Simulation summary

DFT-PBEsol run on tetragonal InGaAsP in P-4m2, -0.75% [001] uniaxial strain finished: cell volume per atom = 24 Å^3/atom
DFT-r2SCAN run on monoclinic ordered Cs0.2K0.8H in C2/m, -1.5% (001) biaxial strain, out-of-plane dimension fixed finished: static dielectric constant ε_0 = 8
DFT (LDA) run on ZnIn2SnAs4 in I-42m finished: cell volume per atom = 26 Å^3/atom
HISS run on orthorhombic VCr3B2 in Fmm2 finished: calculated VBM–CBM gap = 0.0 eV
PET-MAD-S 1.6 (machine-learned potential) run on monoclinic Zr3Ta6B2C in C2/m finished: cell volume per atom = 17 Å^3/atom
DFT-r2SCAN run on CaLaYZn in I4/mmm finished: elastic stiffness c33 = 42.17 GPa, elastic stiffness c44 = 23.38 GPa, VRH Poisson's ratio = 0.232, longitudinal acoustic velocity (polycrystalline average) = 3.704 km s⁻¹, polycrystalline transverse sound velocity = 2.188 km s⁻¹, Debye temperature from elastic constants = 227.1 K
DFT-r2SCAN run on tetragonal ZrGeO4 in I41/a finished: arithmetic mean of the Voigt and Reuss shear moduli = 97.56 GPa, polycrystalline Young's modulus (Hill) = 256.1 GPa, elastic stiffness c11 = 419.9 GPa, elastic stiffness c12 = 179.6 GPa, elastic stiffness c13 = 140.0 GPa, elastic stiffness c33 = 321.5 GPa
DFT-HSE06 run on 3R-LaCuO2 finished: calculated min. direct gap = 3.969 eV